We ran learned potential, on a structure that it relaxed and DFT didn't on a (11-20)-oriented surface of trigonal PtPdSb2 in P-3m1, #164 and found that its adsorption energy of C by a learned potential, on a structure that it relaxed and DFT didn't is 4.10 eV, its adsorption energy of CH3 by a learned potential, on a structure that it relaxed and DFT didn't is 0.71 eV and its adsorption energy of C less that of CH3 by a learned potential, on a structure that it relaxed and DFT didn't is 3.38 eV.